Computed values

Q: What does r2SCAN+rVV10 give for the band of the bend of OH bonded to Ga and In (the higher in wavenumber of 2 such; one mode per cell) at the reacting site before the step O-H* + O-SiH2(NHtBu)* → (O)2SiH2* + tBuNH2 (earlier: SiH2(NHtBu)2 binds at O-H and loses NHtBu as tBuNH2) on amorphous InGaZnO4 with 6.9 OH per nm² (1.2 nm² cell) (remark: not checked against measurements; one small patch, and a learned potential made the glass)?
A: The surface-normal component of the infrared intensity per cell is 4.8 km/mol.

Task: estimate the r2SCAN+rVV10 result for the band of the bend of OH bonded to two Hf (the lower in wavenumber of 2 such; one mode per cell) at the reacting site before the step O-H* + Ru(EtCp)(dmpd) → O-Ru(EtCp)* + Hdmpd (dmpd = 2,4-dimethylpentadienyl) on hydroxylated (1̄11) surface of monoclinic HfO₂ with 2.3 terminal OH/nm² and 2.3 bridging OH/nm² (1.3 nm² surface cell) (remark: not checked against measurements).
Answer: surface-normal component of the infrared intensity per cell 34 km/mol

Task: estimate the DFT-PBEsol result for the band of the antisymmetric C-H stretch of CH3 bonded to N (the higher in wavenumber of 2 such; one mode per cell) at the reacting site after the step O-HfCl3* + MeNH2 → O-HfCl2(NHMe)* + HCl (earlier: HfCl4 binds at O-H and loses Cl as HCl) on α-cristobalite SiO2(101) with 4.9 single silanols per nm² (1.6 nm² cell) (remark: not checked against measurements; another conformer than in r2SCAN+rVV10; the product may have lower forms).
Answer: surface-normal component of the infrared intensity per cell 4.4 km/mol

Q: What does DFT-PBEsol give for the band of the bend of NH bonded to two Si (the lower in wavenumber of 2 such; 3 modes per cell) at the reacting site before the step N-H* + HfI4 → N-HfI3* + HI on NH₂/NH-terminated β-Si₃N₄(0001) (6.0 NH₂ nm⁻², 6.0 NH nm⁻²) (1.5 nm² surface cell) (remark: not checked against measurements)?
A: The surface-normal component of the infrared intensity per cell is 20 km/mol.

Q: What does r2SCAN+rVV10 give for the band of the wag of BH2 bonded to two Si (one mode per cell) at the reacting site after the step BH3(g) → BH2* + H* (at neighbouring atoms of two dimers in one row (bare Si and bare Si)) on otherwise H-covered Si(001)-2×1 (2.4 nm² cell) (remark: not checked against measurements; the product may have lower forms)?
A: The surface-normal component of the infrared intensity per cell is 5.8 km/mol.

Q: What does r2SCAN+rVV10 give for the band of the antisymmetric C-H stretch of CH3 bonded to N (the lower in wavenumber of 2 such; 4 modes per cell) at the reacting site after the step Hf(NMe2)4 → Hf(NMe2)3* + NMe2* on pristine Ru(0001) (1.0 nm² surface cell) (remark: not checked against measurements; the product may have lower forms)?
A: The surface-normal component of the infrared intensity per cell is 29 km/mol.

Q: What does r2SCAN+rVV10 give for the band of the bend of CH bonded to two C and Ru (the 6th highest in wavenumber of 6 such; 3 modes per cell) at the reacting site after the step RuCp2 → Ru(C5H5)* + C5H5* on pristine Rh(111) (1.0 nm² surface cell) (remark: not checked against measurements; the product may have lower forms)?
A: The surface-normal component of the infrared intensity per cell is 16 km/mol.